Computed values

Ca6Ni5O15 in P21 (at 600 K) was studied in r2SCAN+U, where its median heat-carrier speed in the most thermally conductive direction equals 3.2 km/s and its median heat-carrier lifetime in the most thermally conductive direction equals 1.7 ps.

Within r2SCAN+U, hexagonal CsNiF3 in No. 194 (T = 300 K) is found to have a median group velocity of heat-carrying phonons along the direction of lowest thermal conductivity of 1.3 km/s and a τ_median of heat carriers along the axis of smallest κ of 3.8 ps.

SiAsSe3 in R-3 (at 300 K) was studied in r2SCAN+rVV10, where its median group velocity of heat-carrying phonons along the direction of lowest thermal conductivity equals 0.85 km/s and its τ_median of heat carriers along the axis of smallest κ equals 5.4 ps.

Gd2GeI2 in P-3m1 (at 300 K) was studied in r2SCAN+rVV10, where its median group velocity of heat-carrying phonons along the direction of lowest thermal conductivity equals 0.96 km/s and its τ_median of heat carriers along the axis of smallest κ equals 75 ps.

Within r²SCAN, AgMg2InS4 in No. 8 (T = 300 K) is found to have a median heat-carrier speed in the most thermally conductive direction of 1.8 km/s and a median heat-carrier lifetime in the most thermally conductive direction of 3.0 ps.

Within r2SCAN+rVV10, InSbSe4 in No. 10 (T = 300 K) is found to have a median heat-carrier speed in the most thermally conductive direction of 1.9 km/s and a median heat-carrier lifetime in the most thermally conductive direction of 8.9 ps.

LaZnPO in No. 129 (T = 600 K) was studied in r²SCAN, where its median group velocity of heat-carrying phonons along the direction of lowest thermal conductivity equals 2.0 km/s and its τ_median of heat carriers along the axis of smallest κ equals 19 ps.

Within r2SCAN+rVV10, Cu(NO3)2 in P-1 (at 300 K) is found to have a median group velocity of heat-carrying phonons along the direction of lowest thermal conductivity of 1.4 km/s and a τ_median of heat carriers along the axis of smallest κ of 5.8 ps.